{"compound": "gaseous InMe2(acac)", "system": "name: (acetylacetonato)dimethylindium", "method": "ωB97M-V//ωB97X-D3(BJ)", "C 2p contribution to the orbital from which the electron is removed in vertical ionisation [%]": 61, "O 2p contribution to the orbital from which the electron is removed in vertical ionisation [%]": 34, "root-mean-square orbital radius r_rms of the electron removed by vertical ionization [Å]": 2.0}
{"compound": "gas-phase oxidative addition NbCp(CO)3 + Si2H6 → Nb(SiH3)2Cp(CO)3", "method": "r2SCAN-D4//ωB97X-D3(BJ)", "remark": "the same calculation in ωB97M-V missed its lab check on activation energies", "enthalpy of the singlet transition state relative to the separated reactants at 298 K [kJ/mol]": -24.7}
{"compound": "Ge", "system": "Cu(i), global-minimum configuration found for each charge state", "method": "DFT (r2SCAN)", "trace of the relaxation volume tensor for q = +1, EF at the VBM [Å3]": 9.4, "relaxation volume in charge state +1 with the Fermi level at the conduction band minimum [Å3]": 16.9, "dE_f/dε_∥ ((001) biaxial strain, tension positive, charge state +1, EF = E_VBM) [meV/%]": -55, "linear coefficient of E_f(ε) for uniaxial stress in the [110] direction, ε > 0 in tension, charge state +1, εF at the VBM [meV/%]": -27}
{"compound": "isolated neutral N–Pt diatomic system", "system": "lowest electronic state found, relative to the separated-atom limit", "method": "scalar-relativistic LDA", "remark": "not checked against measurements; lacks spin-orbit coupling, which matters here", "interaction potential at an internuclear distance of 0.8 Å [eV]": 138.4, "interaction potential at an internuclear distance of 0.9 Å [eV]": 76.91, "interaction potential at an internuclear distance of 1 Å [eV]": 41.67, "interaction potential at an internuclear distance of 1.1 Å [eV]": 20.88, "interaction potential at an internuclear distance of 1.2 Å [eV]": 8.475, "interaction potential at an internuclear distance of 1.3 Å [eV]": 1.195}